LAK on r²SCAN geometries predicts that an O atom (bonded to 1 In and 3 Zn; 2.22 Å from the defect) at an O vacancy with one H 2.4 Å away (charge -1; as H on metal; the missing O was bonded to 1 In and 3 Zn; the metals nearest to the vacant site are In at 1.7 Å, Zn at 1.8 Å, Zn at 2.0 Å, Zn at 2.3 Å and In at 3.3 Å) in amorphous oxide of In and Zn in the atomic ratio 1:3 (remark: such values missed their lab check; a learned potential made the glass; it may ionize in a larger cell; metals trap two of the electrons, and in HSE06 such forms are almost never as stable as charge +1) has a ¹⁷O QCC (C_Q) of -1.60 MHz.

PBE0-D3(BJ) predicts that the gas-phase reaction [GaH2Me]2 → 2 GaH2Me (remark: not checked against measurements) has a molar reaction entropy Δ_rS_m at 298 K and 1 bar of 174 J/(mol K).

DFT (PBEsol) predicts that Cd on Si's site in beta-Si3N4 [P63/m] (charge -2) (remark: its small supercell probably lowers the symmetry) has a radial distance R of the 2 nearest N atoms from Cd of 2.06 Å, a force constant k of the Cd–N stretch (2 nearest N atoms) of 12.0 eV/Å², a cadmium–nitrogen separation for the 3rd to 4th closest neighbouring nitrogen atoms of 2.09 Å and a Cd–N bond-stretching force constant k (3rd–4th closest N atoms) of 10.5 eV/Å².

a mean-field microkinetic model on optB88-vdW//rev-vdW-DF2 (worse than guessing on published processes) predicts that the Ru(butadiene)(ethylbenzene)/HCOOH thermal ALD process for Ru on Ru(10-11) (doses: 10 Pa for 2 s then 100 Pa for 10 s, with 5 s purges, PhEt: ethylbenzene) (remark: this model missed its lab check; the precursor already loosens a ligand as it lands; the model has no sink for the precursor's carbon, so any that stays limits growth; no growth of Ru, with solid C favoured; that may be false, as this functional puts deposition too far uphill) has a net Ru growth per cycle at 100 °C of 0.00 atoms/nm² and a net Ru growth per cycle at 200 °C of 0.00 atoms/nm².

harmonic transition-state theory on rev-vdW-DF2 predicts that the surface reaction CH3CHCH* → CH3CCH* + H* over η2-CuAl(001) (Al/Cu termination, b < c < a setting) (remark: this method missed its lab check on barriers) has a decadic logarithm of the forward rate coefficient in s⁻¹ at 200 °C of 3.6, a decadic logarithm of the forward rate coefficient in s⁻¹ at 300 °C of 5.1, a decadic logarithm of the forward rate coefficient in s⁻¹ at 400 °C of 6.2 and a log10(k_rev/s⁻¹) at 300 °C, per site at unit coverages of 5.8.

r²SCAN on HSE06 geometries gives F on O's site next to a vacancy of O in rutile GeO2 [P42/mnm] (charge 0, spin 1/2, about C2v symmetry) a total spin-up minus spin-down population of the F atoms of 0.03 electrons, a total spin-up minus spin-down population of the Ge atoms of 0.57 electrons and a total spin-up minus spin-down population of the O atoms of 0.40 electrons.

rev-vdW-DF2 predicts that the reaction SiH3CH3* → SiH2CH3* + H* on Si-terminated TaSi2(10-12) precovered with 15.7 F per nm² (1.53 nm² cell) (remark: this method missed its lab check on clean surfaces' barriers; the layer has a lower arrangement that the search missed; the surface itself rearranges; counts from the reactant's rearranged layer; the search may have missed a lower arrangement of the layer; may include a further rebuilding of the surface; it binds differently on the clean surface) has a coverage-induced shift of the transition-state energy from its clean-surface value, both relative to the gas phase of 0.96 eV.

rev-vdW-DF2//r²SCAN+rVV10 predicts that a neutral Se atom on P's site in GaP(001)-(2×2), H-covered (one H adsorbed on each dimer, 1.18 nm² slab cell) (remark: r2SCAN+rVV10 missed its lab check) has a segregation energy from the ninth to the third atomic layer (negative if favourable) of -0.23 eV, a fifth-layer segregation energy relative to the ninth atomic layer (negative if favorable) of -0.08 eV and a layer-9-to-layer-7 segregation energy, counting atomic layers (negative means favourable) of -0.09 eV.

HSE06 on r²SCAN geometries gives Zn2SnO4 (P4122) with Ta on 12.5% of the Sn sites (1.5×10²¹ cm⁻³) (periodic array of neutral dopants, at the undoped r2SCAN lattice, no spin-orbit coupling) (remark: not checked against measurements) an energy shift of the top of the valence band on doping, with the cores of the host atoms lined up of -0.072 eV, a Bloch spectral weight of the VB edge of 97 %, a fraction of the valence band edge state on tantalum of 0.1 %, an energy shift of the bottom of the conduction band on doping, with the cores of the host atoms lined up of -0.065 eV, an unfolded spectral weight of the conduction band minimum of 97 % and a Ta character of the CBM of 0.9 %.

HSE06-D3(BJ)//r²SCAN+rVV10 gives the etch step (*NH)SiF3 + HF(g) + H2O(g) → *NH2 + H2O(g) + SiF4(g) (HF breaking the last Si-N back bond, with H2O as the proton's relay) on α-cristobalite SiO2(101) surface with 4.9 single silanols/nm² (cell area 1.63 nm²) (remark: not checked against measurements; the reference surface relaxed to a lower form) a ΔE (separated reactants → separated products) of -0.43 eV and an adsorbed product complex energy with respect to the isolated reactants of -1.16 eV.

rev-vdW-DF2 gives an interstitial hydrogen impurity just beneath the (100) face of copper (least strongly bound atom of the H adlayer (10.2 nm⁻², 6 per cell), lowest-energy site at a depth of up to 2.15 Å, other adatoms remaining on the surface) (remark: a host atom moved far off its site; metastable, as a structure with another adatom moved lies lower) a largest H-induced displacement of a host atom (all H atoms in the cell combined) of 1.23 Å and an energy needed to deform the host lattice to accommodate all H atoms in the cell of 0.79 eV.

r²SCAN+rVV10 predicts that the removal of one surface atom as H2O(g) on SrO-terminated (001) surface of tetragonal SrTiO3, bare before adsorbing 2.5 HCl per nm² (1.21 nm² supercell) (remark: not checked against measurements; an upper bound) has a removal energy of the most easily removed site found, with surface species providing any ligands of 1.36 eV.